At the MACE-MPA-0 (machine-learned potential) level, bismuth indium oxide (BiIn₃O₆) [R3] (biaxially strained by +1% in the (0001) plane) shows an average volume per atom of 14.2 A^3/atom.
At the DFT (PBE) level, Ba2Ru2N3F3 [Fmm2] (+1.6% uniaxial strain along [100]) shows an average volume per atom of 19.6 A^3/atom.